At the r²SCAN+rVV10 level, hexagonal Ti2SiC [P6_3/mmc, hexagonal] shows a total magnetic moment per atom of 0.00 Bohr magnetons per atom.